First-principles data

## ordered CdS₀.₅Se₀.₅ [P3m1], (112̄0) surface plane, film 8.6 angstroms in thickness
HSEsol results
theoretical smallest valence-to-conduction band gap at the same k-point: 2.539 eV

## GeSc₂Se₂Te₂ [Imm2]
GGA-PBE results
theoretical smallest valence-to-conduction band gap at the same k-point: 0.191 eV

## ordered In₀.₇₅Ga₀.₂₅Se₀.₇₅S₀.₂₅ [Pm]
HSE06@PBE results
theoretical smallest valence-to-conduction band gap at the same k-point: 1.208 eV

## orthorhombic CsPbBr₃, (010) surface plane, film 9.1 angstroms in thickness
HSE results
theoretical smallest valence-to-conduction band gap at the same k-point: 4.131 eV